DFT results

NbTi3Zr2N6 [Pmm2], neutral Ti vacancy (site 1 of 3), 48-atom cell, from the pure elements | r²SCAN+rVV10 | defect formation energy 2.43 eV